Simulation summary

According to SevenNet-l3i5 (machine-learned potential), rhombohedral gallium indium aluminum oxide (GaIn2AlO6) (R3) has a modulus of rigidity (Hill average) of 77.21 GPa, an E_Hill of 202.7 GPa, a C11 of 311.7 GPa, a C12 of 144.1 GPa, a C13 of 109.5 GPa and a C33 of 280.5 GPa.

At the DFT (PBEsol) level, tetragonal calcium gallium selenide (CaGa2Se4) (I-4) shows a modulus of rigidity (Hill average) of 15.30 GPa, an E_Hill of 38.93 GPa, a C11 of 70.67 GPa, a C12 of 18.48 GPa and a C13 of 21.20 GPa.